Simulation summary

- C2H4(a) → CH2CH(a) + H(a) on the Ir(111) surface with a preadsorbed carbon density of 3.9 atoms/nm², 1.03 nm² surface supercell: optB88-vdW//rev-vdW-DF2 (remark: the same calculation in rev-vdW-DF2 missed its lab check on clean surfaces' barriers; the layer rearranges into a lower form than its reference; the search may have missed a lower arrangement of the layer) reverse activation barrier from the separately adsorbed products 0.41 eV
- gas-phase dissociative ionization e⁻ + SiHMe(OEt)2 → SiMe(OEt)2⁺ + H + 2 e⁻: ωB97M-V//ωB97X-D3(BJ) (remark: not checked against measurements) thermochemical threshold energy at 0 K 9.72 eV
- gas-phase reaction TiI4 + NH3 → TiI3(NH2) + HI: transition-state theory on ωB97M(2)//PBE0-D3(BJ) (remark: not checked against measurements; the barrier from the reactants' complex may be much higher) log10 of the rate per molecule in s⁻¹ under 100 Pa of the co-reactant (200 °C) -5.9, log10 of the rate per molecule in s⁻¹ under 100 Pa of the co-reactant (300 °C) -4.2, log10 of the rate per molecule in s⁻¹ under 100 Pa of the co-reactant (400 °C) -3.0
- reaction Al(hfac)I2* → Al(hfac)I* + I* on Al-terminated θ-CuAl2(001), hfac: hexafluoroacetylacetonate: harmonic transition-state theory on RPBE//rev-vdW-DF2 (remark: an adsorbate has partly split; an earlier saddle may be higher) log10 of the forward rate constant in s⁻¹ (200 °C) 13.0, log10 of the forward rate constant in s⁻¹ (300 °C) 13.0, log10 of the forward rate constant in s⁻¹ (400 °C) 12.9
- HfN (Fm-3m), Au migration by the vacancy mechanism, on Hf's site, paired with a vacancy of Hf: optB86b-vdW on r2SCAN geometries (remark: not checked against measurements) solute-vacancy binding energy (positive if they attract) 0.90 eV
- HfO2(-111) (monoclinic, hydroxylated, 2.3 terminal OH nm⁻² + 2.3 bridging OH nm⁻²), C atom (in C11H13Hf; bonded to H, 2 C and Hf; one of 10 alike) of the adsorbed product of the step O-H* + HfCp2Me2 → O-Hf(C5H5)2Me* + CH4, surface concentration Γ = 0.76 nm⁻²: PBEsol ΔSCF on r2SCAN+rVV10 geometries (remark: not checked against measurements; the product may have lower forms) core-level C 1s binding-energy shift (relative to C bonded to H, 2 C and Hf in gaseous HfCp2Me2) -0.56 eV
- ruthenium metal (Fm-3m, cubic), Ti_Ru at the (111) CTB: PBEsol on r2SCAN geometries (remark: not checked against measurements) segregation energy (on the site nearest the fault plane, negative if bound) 0.003 eV, segregation energy (on the lowest site near the fault, negative if bound) -0.075 eV
- hydroxylated (-111) surface of monoclinic ZrO2 with 4.5 bridging OH groups per nm², C atom (in C5H9O2; bonded to 4 C) of reacted tBuCOOH (split into C5H9O2 (on Zr) and H (on O)), surface concentration Γ = 0.75 nm⁻²: r2SCAN ΔSCF on r2SCAN+rVV10 geometries (remark: not checked against measurements; other products may be lower) core-level C 1s binding-energy shift (relative to C bonded to 4 C in gaseous tBuCOOH) -1.09 eV, initial-state part of the C 1s shift (relative to C bonded to 4 C in gaseous tBuCOOH) -0.01 eV, final-state (screening) part of the C 1s shift (relative to C bonded to 4 C in gaseous tBuCOOH) -1.08 eV
- molybdenum (Im-3m, cubic), self-supporting film (orientation (110), thickness 1.78 nm), 8 atomic layers thick, top surface covered by an ordered nitrogen overlayer at 7.1 atoms nm⁻²: PBEsol on rescaled r2SCAN geometries (remark: this method missed its lab check on elements' work functions) work function (mean of the top and bottom faces) 5.11 eV
- V3B2 (P4/mbm): r2SCAN+rVV10//rev-vdW-DF2 (remark: not checked against measurements) harmonic free energy of formation at 200 °C -0.777 eV/atom, harmonic free energy of formation at 300 °C -0.770 eV/atom, harmonic free energy of formation at 400 °C -0.762 eV/atom
- intermediate structure of parallel bilayer MoSe2 halfway between the AbA BcB and AbA CaC configurations, strain: -2% biaxial, stacking order: bottom → top, anions: uppercase: rev-vdW-DF2 (remark: not checked against measurements; sensitive to the choice of valence shells) energy relative to AbA BcB stacking 15.72 meV per unit cell, interlayer spacing between the facing atomic planes 3.310 Å
- ferroelectric o-phase (Pca21) Hf0.5Zr0.5O2 (001) layer between two grounded W (110) contacts, 8 cation planes thick, ordered alloy, bcc W strained to fit the film, abrupt single-domain model, polarization counted from cubic fluorite, with 1 O added for each outermost cation at its top interface, polarized away from the top interface: TASK on r2SCAN+rVV10 geometries (remark: the same calculation in HSE06 missed its lab check) electron barrier (interface that the polarization points away from) 2.56 eV, electron barrier (interface that the polarization points toward) 2.28 eV, hole barrier (interface that the polarization points away from) 2.79 eV, hole barrier (interface that the polarization points toward) 3.07 eV